First-principles data

HSE06 run on BaCd2Sb2 (space group I4/mmm, no. 139) finished: calculated band gap = 0.0 eV